crystal & space group & theory & formation energy [eV per atom] \\
\hline
LuSi & Cmcm & PBE+D3 & -0.87 \\